First-principles data

Calculations on an O atom (bonded to Mo) of intact adsorbed MoOCl4 on fluorinated (-111) surface of monoclinic HfO<sub>2</sub> with 18.3 F atoms per nm² (surface coverage 0.76 nm⁻²) with r2SCAN ΔSCF on r2SCAN+rVV10 geometries (remark: its lab check passed, but had no case like this; the surface is metastable, as it has a lower form) yield an O 1s binding energy (referenced to the vacuum level of the adsorbate-free surface, calibrated to one measured line) of 538.00 eV, an O 1s binding energy shift relative to the substrate peak of 0.17 eV, an O 1s core-level shift excluding final-state screening, relative to the same line of the substrate of 0.45 eV and a core-hole screening contribution to the O 1s BE shift relative to the substrate signal of -0.28 eV.
With RPBE//rev-vdW-DF2, we obtain for the reaction 2 Ni(iPr-amd)2(g) + 4 [Al(CH3)2Cl]2(g) → Ni2Al3(s) + 4 Al(iPr-amd)Cl2(g) + Al(CH3)3(g) + 13 CH3(g) (iPr-amd: N,N'-diisopropylacetamidinate) (remark: this method missed its lab check, putting depositions too far uphill) a reaction energy from total electronic energies of 14.44 eV, a Gibbs free energy of reaction at 200 °C and 1 bar partial pressure of each gas of 4.76 eV, a Gibbs free energy of reaction at 300 °C and 1 bar partial pressure of each gas of 3.02 eV and a Gibbs free energy of reaction at 400 °C and 1 bar partial pressure of each gas of 1.30 eV.
Calculations on a C atom (in C5HF6O2; bonded to H and 2 C) of reacted hexafluoroacetylacetone (enol) (split into C5HF6O2 (on Zn) and H (on O)) on bare (10-10) facet of hexagonal wurtzite ZnO (surface coverage 0.75 nm⁻²) with r2SCAN ΔSCF on r2SCAN+rVV10 geometries (remark: its lab check passed, but had no case like this; other products may be lower) yield a C 1s binding energy (referenced to the vacuum level of the adsorbate-free surface, calibrated to one measured line) of 289.91 eV.
Calculations on Al on In's site next to N on O's site in bixbyite In2O3 (Ia-3) (charge 0, spin 1/2, on the In site with 6 O at a mean 2.18 Å, about C1 symmetry, nucleus: N with 1 Al at 2.01 Å and 3 In at 2.16 to 2.47 Å, part of the defect and with the most spin) with r2SCAN on HSE06 geometries yield a ¹⁴N nuclear quadrupole coupling constant of 5.29 MHz and a net unpaired spin inside the atomic Voronoi polyhedron of 0.803 electrons.
Calculations on the reaction GaMe3 → GaMe2* + Me* (dissociative adsorption) on fully dehydroxylated α-quartz SiO<sub>2</sub>(0001) surface terminated by siloxane bridges (lateral cell size 1.44 nm²) with r2SCAN+rVV10 (remark: so low a frequency is only rough) yield an imaginary wavenumber of the transition state (lower limit) of 167 cm⁻¹.
With rev-vdW-DF2, we obtain for the band of the antisymmetric N-C stretch of CH3 bonded to N (mixed with the rock of CH3 bonded to N; one mode per cell) at the reacting site before the step NMe2* → MeN=CH2* + H* (earlier: NMe2 is adsorbed alone) on bare ruthenium (0001) substrate (A<sub>cell</sub> = 1.0 nm²) (remark: not checked against measurements) an IR intensity per cell with the field normal to the surface of 0.0 km/mol.
Calculations on the band of the antisymmetric Si-Cl stretch of Cl bonded to Si (2 modes per cell) at the reacting site after the step O-Si(SiCl3)Cl2* + H2O → O-Si(SiCl3)Cl(OH)* + HCl (earlier: Si2Cl6 binds at O-H and loses Cl as HCl; SiCl3 = trichlorosilyl) on a-InGaZnO<sub>4</sub> surface at a coverage of 6.9 OH/nm² (A<sub>cell</sub> = 1.2 nm²) with rev-vdW-DF2 (remark: not checked against measurements; one small patch, and a learned potential made the glass; the product may have lower forms) yield an IR intensity per cell with the field normal to the surface of 110 km/mol.
Calculations on a V_N–O complex near the SiO<sub>2</sub>/GaN(1-100) interface (0.5 Å deep in GaN, measured from interface 1) with HSE06 hybrid DFT (remark: one site in one model; the defect moves or rebonds away from this site; includes a wider rearrangement of the stack; not checked against measurements) yield a binding energy relative to an isolated O atom (positive if bound) with the Fermi level at the valence band maximum of GaN of 3.85 eV and an E<sub>b</sub> vs. free O atom (E<sub>F</sub> = E<sub>v</sub> + E<sub>g</sub>/2 in GaN, > 0 if bound) of 7.06 eV.
Calculations on interstitial Mo in 4H-SiC (4H polytype, charge +3, spin 3/2, about C3v symmetry, nucleus: Si with 4 C at 1.87 to 1.88 Å, 3.97 Å from the atom with the most spin, mean of 3 alike) with HSE06 hybrid DFT (remark: the ground state is unsure) yield a net unpaired spin inside the atomic Voronoi polyhedron of 0.008 electrons, a l = 0 projected spin population in the atom's PAW sphere of -0.002 electrons, a spin-up minus spin-down p occupation in the atom's PAW sphere of -0.006 electrons and a d-orbital spin population in the atom's PAW sphere of 0.007 electrons.
Calculations on the 105 O atoms in non-crystalline In–Ga–Zn oxide with [In]:[Ga]:[Zn] = 10:1:1 (sample 6, generated by quenching, no defect introduced) with r2SCAN with semicore states (remark: such values missed their lab check; a learned potential made the glass) yield a mean absolute ¹⁷O quadrupolar coupling constant C_Q over all sites of 3.05 MHz, a magnitude of the ¹⁷O quadrupole coupling constant C_Q averaged over the 36 atoms with 3 metal nearest neighbors of 4.27 MHz and a magnitude of the ¹⁷O quadrupole coupling constant C_Q averaged over the 69 atoms with 4 metal nearest neighbors of 2.42 MHz.
With DD-PBE0 on HSE06 geometries, we obtain for In on Sn's site in rutile SnO2 (P42/mnm) (charge +1, spin 1, about C2v symmetry) a net unpaired spin on all indium atoms combined of -0.01 electrons, a net unpaired spin on all oxygen atoms combined of 2.04 electrons and a net unpaired spin on all tin atoms combined of -0.03 electrons.
Calculations on the reaction Mo(CH2CHCHCH2)3* → Mo(CH2CHCHCH2)2(CH2CHCHCH)* + H* on Mo(110) precovered with 9.1 NH per nm² (1.75 nm² cell) with r2SCAN+rVV10//rev-vdW-DF2 (remark: the same calculation in rev-vdW-DF2 missed its lab check on clean surfaces' barriers; the layer has a lower arrangement that the search missed; the barrier may be too low, as DFT didn't follow the whole path; it binds differently on the clean surface) yield a ΔE<sub>a</sub>,app (covered − clean), with gas-phase reference states of 6.39 eV.